Simulation summary

Q: What does r2SCAN ΔSCF give for an O atom (neighbours Ga at 1.84 Å (which has 4 O), In at 2.05 Å (6 O), In at 2.10 Å (5 O); 3.77 Å from the defect) at interstitial H (charge -1; as H on metal; nearest metals Zn at 1.9 Å, Ga at 2.0 Å, In at 2.1 Å, In at 3.1 Å and In at 3.1 Å) in amorphous mixed oxide of indium, gallium and zinc in the atomic proportions 10:1:1 (remark: not checked against measurements; a learned potential made the glass; usually not the lowest form at this charge; without the cell's charged background, about 0.2 eV higher per unit of positive charge)?
A: The O 1s BE shift vs. mean O BE of the defect-free film is -0.03 eV.

Q: What does r2SCAN ΔSCF give for a hydroxyl's O at interstitial H (charge +1) in amorphous Ga-Zn oxide (Ga:Zn = 5:1) (remark: a learned potential made the glass; without the cell's charged background, about 0.2 eV higher per unit of positive charge; some sites include a lasting rearrangement of the glass)?
A: The avg. ΔBE(O 1s) (33 sites, vs. mean O BE of the defect-free film) is 1.42 eV, the lowest O 1s core-level shift among 33 sites, relative to the mean O 1s binding energy of the defect-free film is 0.62 eV, the E$_b$(O 1s, highest of 33 sites) − E$_b$(O 1s, defect-free film mean) is 2.41 eV, the mean O 1s binding energy of the 24 sites bound to 2 Ga minus that of all O atoms in the defect-free film is 1.47 eV, the relative O 1s binding energy (O mean in the defect-free film set to zero), mean across the 3 sites with 2 Ga + 1 Zn coordination is 1.30 eV and the relative O 1s binding energy (O mean in the defect-free film set to zero), mean across the 4 sites with 1 Ga + 1 Zn coordination is 1.17 eV.

Task: estimate the HSE06 ΔSCF result for an O atom (bonded to 2 Si at 1.64 to 1.66 Å with an angle of 143°; 1.1 Å from the defect's centre; 2.2 Å into the Si from the interface) at a Si vacancy (charge +2; 2.1 Å into the Si from the interface) in a stack of SiO$_2$/Si(001) stack stretched biaxially by 1.5% (remark: atoms' shifts narrowly missed their lab check; one small model of the interface; atoms move off their sites; includes this model's interface dipole).
Answer: E$_B$ − ⟨E$_B$⟩ for O 1s (average taken inside the amorphous SiO$_2$ without the defect) -0.72 eV

Q: What does LAK ΔSCF on r2SCAN geometries give for an O atom (neighbours Ga at 1.88 Å (which has 4 O), In at 2.16 Å (5 O), In at 2.19 Å (3 O), In at 2.40 Å (6 O); 2.51 Å from the defect) at an O vacancy holding two H (charge 0; as two H on metals; the missing O was bonded to 2 In and 1 Ga; nearest metals In at 1.8 Å, Ga at 2.0 Å, In at 2.9 Å, Zn at 3.1 Å and In at 3.3 Å) in amorphous mixed oxide of indium, gallium and zinc in the atomic proportions 3:1:1 (remark: not checked against measurements; a learned potential made the glass; includes a lasting rearrangement of the glass)?
A: The O 1s BE shift vs. mean O BE of the defect-free film is 0.77 eV.